Simulation summary

the reaction CH3N* → CH2N* + H* on Si-terminated Mo5Si3(110) was studied in RPBE//rev-vdW-DF2 (remark: not checked against measurements), where its ΔEr (each adsorbed species calculated separately) equals 0.39 eV. Within r²SCAN, a free-standing 3.1 nm thick (100) film of Au (Fm-3m) (15 atomic layers, 300 K, current along [001]) (remark: not checked against measurements) is found to have a width-normalized ballistic conductance of 33.2 G₀/nm, a Sharvin conductance per unit area of 0.831 ×10¹⁵ S/m², a ratio of ballistic conductance per cross-sectional area to that of the bulk of 0.958 and a conductivity ratio σ/σ_bulk assuming equal, constant relaxation times of 0.926. Within RPBE//r2SCAN+rVV10, the reaction Al(NH3)2* + 3 F* → Al vacancy + AlF3(NH3)2(g) at a top Al atom (originally bonded to 5 F) on 5-fold site of α-AlF3(01-12) (surface unit cell of 1.92 nm²) (remark: not checked against measurements; a state may be metastable) is found to have a desorption energy of the etching product of 1.84 eV. Ge on Hf's site in HfSiO4 (I41/amd) was studied in DD-RSH-CAM (remark: the carriers may be the host's own; a charge may not be stable; a further charge may be stable), where its maximum stable charge state equals 2 e. Within r2SCAN+rVV10, isolated Mn atom on a suspended pristine 1H-WS2 monolayer (remark: not checked against measurements; assumes that the spin changes freely) is found to have an activation energy for penetration of the sheet from the site where it lands of 2.71 eV. Within LAK ΔSCF on r2SCAN geometries, an O atom (neighbours Zn at 1.99 Å (which has 4 O), Zn at 2.08 Å (4 O), In at 2.10 Å (5 O), In at 2.19 Å (6 O)) in amorphous InGaZnO4 of low density (5.24 g/cm³) (defect-free, quenched sample 6) (remark: not checked against measurements; a learned potential made the glass) is found to have an O 1s binding energy relative to the average for oxygen in the defect-free film of -0.10 eV. Within transition-state theory on rev-vdW-DF2//r2SCAN+rVV10, the reaction [C4H10O3P]* + Ru(tmm)(CO)3 → [C4H10O3P]Ru(tmm)(CO)2* + CO (Ru(tmm)(CO)3 = tricarbonyl(trimethylenemethane)ruthenium) at a full inhibitor layer of butylphosphonic acid (bound by BuPO3H2 + OH* → PC4H10O3* + H2O; 1.4 per nm²) on model native oxide of W: a-WO3, 4.1 OH nm⁻² (supercell area 1.46 nm², p_gas = 10 Pa) (remark: not checked against measurements; a structure isn't fully relaxed; from a constrained structure, not a true saddle; its electronic state is in doubt; may be too low, as electrons probably enter the slab's coarsely sampled conduction band; one patch of a glass that a learned potential made; with estimated vibrations) is found to have a log10 of net reaction events per site per second at 150 °C, disregarding competing reactions of -18.9, a log10 of net reaction events per site per second at 250 °C, disregarding competing reactions of -15.5 and a log10 of net reaction events per site per second at 350 °C, disregarding competing reactions of -13.2. The reaction RuCp2 → Ru(C5H5)* + C5H5* (RuCp2 = bis(cyclopentadienyl)ruthenium) on amorphous TiO2 with 4.1 OH/nm² (supercell area 1.46 nm², p_gas = 10 Pa) was studied in transition-state theory on rev-vdW-DF2//r2SCAN+rVV10 (remark: this method missed its lab check on sticking probabilities; a higher saddle may lie on the way; one patch of a glass that a learned potential made; the product can fall back, so it assumes a further step that takes 1 s; the product is barely a minimum; the saddle covers only part of the step; with estimated vibrations), where its log10 of net reaction events per site per second at 150 °C, disregarding competing reactions equals -31.8, its log10 of net reaction events per site per second at 250 °C, disregarding competing reactions equals -28.4, its log10 of net reaction events per site per second at 350 °C, disregarding competing reactions equals -26.1 and its log10 of net reaction events per site per second at 450 °C, disregarding competing reactions equals -24.4. the dissociation of aqueous [NbO(C2O4)(OH)(H2O)2] into H⁺ and [NbO(C2O4)(OH)2(H2O)]⁻ (ligand, in any protonation state: oxalate) was studied in DLPNO-CCSD(T)/CBS//B3LYP-D4 plus ωB97M-V/SMD solvation with no outer waters and a literature proton hydration energy (remark: the same calculation in ωB97M-V/SMD missed its lab check; the method's mean absolute error on like measurements is 4.4 log units), where its acid ionization constant (pK_a) at 25 °C equals -1.3. t-HfO2:Al (P42/nmc) with 6.25% Al on the cation sublattice and 1.56% charge-compensating V_O on the O sublattice (Hf30Al2O63 SQS supercell, one configuration, matched to the polar phase's (001) plane at +3% biaxial strain, own lowest-energy orientation) was studied in DFT-LDA (remark: the same calculation in r2SCAN+rVV10 missed its lab check; the tetragonal cell is distorted, and is tetragonal only on average), where its energy with respect to the monoclinic-phase film equals 119.8 meV per formula unit. One Ne atom in amorphous SiOCN network in which 11% of the atoms are hydrogen (simulation cell Si40O40N18C10H14) (guest stationary in the most stable position of one cell, its centre 2.68 Å from the nearest atom of the empty glass, nearest guest–host pair Ne–H at 2.70 Å) was studied in r2SCAN+rVV10 (remark: the glass is a bond-switching model), where its maximum guest harmonic frequency in the frozen-host approximation equals 60 cm^-1, its 2nd highest harmonic vibrational wavenumber of the guest in the rigid glass equals 40 cm^-1 and its 3rd highest harmonic frequency from the guest-only partial Hessian equals 30 cm^-1. Sr3In11 (Immm) (relaxed using the r2SCAN functional, a the shortest axis and c the longest) was studied in r2SCAN + Boltzmann transport with a constant relaxation time (remark: this method missed its lab check on Hall coefficients for a constant mean free path; a component's sign depends on the scattering that is assumed), where its ordinary RH (B ∥ a, B → 0, 295 K) equals 5.09 ×10⁻¹⁰ m³/C, its ordinary low-field Hall coefficient RH for B ∥ b at 295 K (negative for electrons) equals 6.25 ×10⁻¹⁰ m³/C, its RH (ordinary, B → 0, B ∥ c, T = 295 K, negative if electron-like) equals 1.84 ×10⁻¹⁰ m³/C and its directional mean of the ordinary Hall coefficient for ωcτ ≪ 1 at 295 K (RH < 0 for electrons) equals 4.39 ×10⁻¹⁰ m³/C. Within r²SCAN, Mo Σ5 (001) twist GB (bcc) with Nb (on the most open Mo site of the GB, 1 solute/0.99 nm²) (remark: this method missed its lab check) is found to have an E_seg relative to a substitutional site in bulk Mo (negative if bound) of -0.15 eV. Within DD-r2SCAN, the N_O–Va_O center in tetragonal GeO2 (energetically preferred configuration in each charge state) (remark: not checked against measurements) is found to have a relaxation volume in charge state -1 with the Fermi level at the valence band maximum of 3.8 Å3, a relaxation volume ΔV_rel of the -1 charge state, Fermi energy at the conduction band edge of -4.5 Å3, a ∂E^f/∂ε_biax, (001) plane, tensile ε > 0, q = -1, EF = VBM of -181 meV/%, a strain derivative of the defect formation energy for uniaxial stress along [100] (tensile strain positive), charge state -1, EF at the VBM, minimum over defect orientations of -53 meV/% and an upper limit over orientations of the formation energy vs. tensile strain slope, uniaxial stress along [100], charge -1, Fermi energy at the valence band edge of -42 meV/%. Within PBE0-D3(BJ), the gas-phase reaction CF3CHO → CF3 + HCO (remark: not checked against measurements) is found to have a ΔHr(T = 298 K) of 331.8 kJ mol⁻¹ and a ΔS_reaction (T = 298 K, P = 1 bar) of 174 J/(mol K). an isolated neutral Ti–Lu atom pair (μ < 0 if Lu is δ−, lowest-energy electronic solution found) was studied in scalar-relativistic r2SCAN, where its dipole moment at a separation of 0.7 Å equals 0.21 D, its dipole moment at a separation of 0.8 Å equals -1.15 D, its dipole moment at a separation of 0.9 Å equals -0.58 D, its dipole moment at a separation of 1 Å equals -0.15 D, its dipole moment at a separation of 1.1 Å equals -0.32 D and its dipole moment at a separation of 1.2 Å equals -0.25 D. The reaction Al-O + NH3 → Al-NH2 + H-O of one molecule with one Al-O bond in Al2O3 (amorphous) (final state of the reaction at one typical site: 1.77 Å bond, attacked Al with 4 O neighbors, leaving O with 3 Al neighbors, angles to the bond 115° and 118°) was studied in r2SCAN+rVV10 (remark: a learned potential made the glass; other bonds change too; the attacked bond doesn't fully break), where its distance between the attacked Al and the leaving O equals 1.95 Å, its Al–N distance (attacked atom to the molecule's N) equals 2.07 Å, its distance between the N of the molecule and the transferred H equals 3.65 Å and its distance between the leaving-group oxygen and the transferring hydrogen equals 1.07 Å. an N dangling bond (backed by two Si and one Al) near the interface of Si3N4 on the polar faces of Al0.25Ga0.75N (1.2 Å into the amorphous Si3N4 from interface 1, the metal face, (0001), of Al0.25Ga0.75N against Si3N4, total charge 0, reaction: N-H + H′2 → N-H′ + HH′) was studied in RPBE (remark: one path at one site in one model; an end point may not be fully relaxed; more than one step, with one saddle converged; the path dips below its end; not checked against measurements), where its reverse activation energy equals 1.25 eV. Within r²SCAN, a Va_Ti^× center in TiN (Fm-3m) (chemical potentials bounded by the elemental phases or spontaneous vacancy formation, competing compounds not considered) (remark: not checked against measurements) is found to have a formation energy under Ti-rich conditions of 2.22 eV and a formation energy under N-rich conditions of 0.00 eV. layered hexagonal Al0.75Sc0.25N doped with 4.17 cat% In, held flat (stress-free, Al34Sc12In2N48 SQS supercell, one configuration) was studied in r2SCAN+rVV10, where its average AIM (Bader) charge of Al equals 2.51 e, its average AIM (Bader) charge of Sc equals 1.88 e, its average AIM (Bader) charge of In equals 1.65 e and its average AIM (Bader) charge of N equals -2.32 e. Within rev-vdW-DF2, the CHC(C)O adsorbate on Ru(10-15) is found to have a shortest adsorbate-to-substrate C–Ru bond distance of 1.98 Å, a shortest adsorbate-to-substrate O–Ru bond distance of 2.01 Å, a largest C-C bond length inside the adsorbate of 1.46 Å, an internal C-H bond length of the adsorbate of 1.11 Å and an internal C-O bond length of the adsorbate of 1.34 Å. Within transition-state theory on rev-vdW-DF2//r2SCAN+rVV10, the reaction O-H* + HfCp2Cl2 → O-Hf(C5H5)Cl2* + CpH (HfCp2Cl2 = dichlorobis(cyclopentadienyl)hafnium) on β-Si3N4(0001) surface with OH and NH densities of 6.0 and 6.0 nm⁻², respectively (supercell area 1.50 nm², p_gas = 10 Pa) (remark: this method missed its lab check on sticking probabilities; the slab has a lower form; with estimated vibrations) is found to have a log10 of net reaction events per site per second at 150 °C, disregarding competing reactions of -12.6, a log10 of net reaction events per site per second at 250 °C, disregarding competing reactions of -10.4, a log10 of net reaction events per site per second at 350 °C, disregarding competing reactions of -8.9 and a log10 of net reaction events per site per second at 450 °C, disregarding competing reactions of -7.7. Within r2SCAN+rVV10, an unsupported (100) thin film of fluorite-structured CeO2 (Fm-3m) with 6 cation layers (NH3 uptake: 1 per 29 Å² per face) (remark: not checked against measurements) is found to have an average bond length d_avg in cation layer 1 from the surface (mean of both sides of the slab) of 2.308 Å, an average bond length d_avg in cation layer 2 from the surface (mean of both sides of the slab) of 2.347 Å and an average bond length d_avg in cation layer 3 from the surface (mean of both sides of the slab) of 2.349 Å. Within r2SCAN with a full core hole, an O atom (neighbours Ga at 1.90 Å (which has 4 O), Zn at 1.94 Å (4 O), Zn at 1.98 Å (3 O), Zn at 2.05 Å (3 O); 3.17 Å from the defect) at an O vacancy (charge 0; the missing O was bonded to 4 Zn; nearest metals Zn at 1.5 Å, Zn at 1.8 Å, Zn at 1.9 Å, Zn at 3.2 Å and Zn at 3.3 Å) in amorphous In-Ga-Zn oxide (In:Ga:Zn = 1:1:4) (remark: such values missed their lab check; a learned potential made the glass) is found to have an O K-edge XAS onset shift vs. the same atom in the defect-free structure of -0.37 eV and an E_centroid(with defect) − E_centroid(without defect) for the same atom's O K-edge absorption of -0.05 eV. An O atom (bonded to 3 In and 1 Ga; to 3 In without the defect; 2.58 Å from the defect) at interstitial H (charge -1; as H on metal; nearest metals In at 1.8 Å, In at 2.2 Å, Ga at 2.3 Å, In at 2.6 Å and Ga at 3.5 Å) in amorphous In-Ga oxide (In:Ga = 2:1) was studied in r²SCAN (remark: not checked against measurements; a learned potential made the glass; usually not the lowest form at this charge; without the cell's charged background, about 0.2 eV higher per unit of positive charge; with the core hole its sign may differ), where its ΔEB(O 1s, initial state) with respect to the pristine-film O average equals -0.04 eV and its initial-state chemical shift of the O 1s XPS binding energy from the same atom's defect-free value equals 0.00 eV. Within LAK on r2SCAN geometries, an O atom (bonded to 2 In and 2 Ga at 1.84 to 2.61 Å) in amorphous In-Ga-Zn oxide (In:Ga:Zn = 1:3:2) (defect-free, quenched sample 1) (remark: such values missed their lab check; a learned potential made the glass) is found to have an electric quadrupole coupling constant C_Q of the O-17 nucleus of 5.21 MHz. The etch step (*Si)2(*SiH)SiH + Cl2(g) → (*Si)2SiHCl + *SiHCl (Cl2 breaking the Si-Si dimer bond) on (2×1)-reconstructed Si(100) carrying one H on every dimer atom (surface unit cell of 1.18 nm²) was studied in rev-vdW-DF2//r2SCAN+rVV10 (remark: not checked against measurements), where its adsorption energy E_ads prior to reaction, with negative values for exothermic adsorption equals -0.20 eV and its E(product) − E(separated reactants) equals -3.24 eV. The etch step (*O)3Si(OH) + H2O(g) + NH3(g) → (*O)2Si(OH)2 + *OH + NH3(g) (H2O breaking the Si-O back bond, with NH3 as the proton's relay) on α-cristobalite SiO2 cut along the (101) plane and hydroxylated to 4.9 Q³ Si–OH groups per nm² (1.63 nm² supercell) was studied in transition-state theory on RPBE//r2SCAN+rVV10 (remark: r2SCAN+rVV10 missed its lab check on barriers; the products lie above the transition state), where its log10 of the forward rate constant (s⁻¹) at 25 °C, starting from the adsorbed reactant equals -13.0, its log10 of the forward rate constant (s⁻¹) at 250 °C, starting from the adsorbed reactant equals -2.6 and its log10 of the forward rate constant (s⁻¹) at 600 °C, starting from the adsorbed reactant equals 2.9. Within r2SCAN+rVV10, a slab model of the orthorhombic Pca21 ZrO2 (010) surface (free-standing, 6 cation layers) (polar c axis, 2 NH substituting for O per face in a 27 Å² surface cell) (remark: not checked against measurements) is found to have an interlayer spacing between cation layers 1 and 2 (numbered from the surface, averaged over both faces) of 2.197 Å, an interlayer spacing between cation layers 2 and 3 (numbered from the surface, averaged over both faces) of 2.702 Å and an interlayer spacing between cation layers 3 and 4 (numbered from the surface, averaged over both faces) of 2.337 Å. Within ωB97M-V/SMD//B3LYP-D4 with 12 explicit outer waters, the aqueous equilibrium [ZrF2(H2O)6]²⁺ + F⁻ ⇌ [ZrF3(H2O)5]⁺ + H2O (remark: this method missed its lab check; the method's mean absolute error on like measurements is 1.8 log units) is found to have a log₁₀ K_bind (25 °C) of 3.0 and a standard Gibbs free energy of reaction at 25 °C of -17.2 kJ mol⁻¹. the aqueous conversion of [Cu(C6H5N3)(H2O)5]²⁺ (octahedral, doublet, ligand bound by 1 ring N, protonated at ring N) to [Cu(C6H5N3)(H2O)4]²⁺ (square pyramidal, doublet, ligand bound by 1 ring N, protonated at ring N) (balanced by liquid water; ligand, in any protonation state: benzotriazole) was studied in LC-ωPBE-D3(BJ)/SMD//B3LYP-D4 with no outer waters (remark: not checked against measurements; a structure keeps a stray imaginary mode), where its standard-state Gibbs free energy change (25 °C) equals 0.0 kJ mol⁻¹. An O atom (of a hydroxyl; neighbours Zn at 1.99 Å (which has 4 O), Zn at 2.09 Å (4 O), Zn at 2.10 Å (4 O); H at 0.968 Å; 0.97 Å from the defect) at interstitial H (charge +1; as a hydroxyl; nearest metals Zn at 2.4 Å, Zn at 2.6 Å, Zn at 2.6 Å, Zn at 3.0 Å and Ga at 3.0 Å) in amorphous Ga-Zn oxide (Ga:Zn = 1:5) was studied in r2SCAN ΔSCF (remark: a learned potential made the glass; without the cell's charged background, about 0.2 eV higher per unit of positive charge), where its O 1s binding energy relative to the average for oxygen in the defect-free film equals 2.06 eV.